DFT results

compound	space group	system	method	distance between tellurium and its closest atom in the bulk, charge +1 [angstrom]	Löwdin atomic charge on Te in the bulk (q = +1) [e]
GaAs	#216	substitutional Te on the As site at the As-core vacancy-type Frank partial, partial with b = 1/3⟨111⟩ bounding a (111) stacking fault, ξ ∥ ⟨110⟩, lowest-energy core of those found, 1 defect per 16.0 Å of line length	r²SCAN	2.68	0.30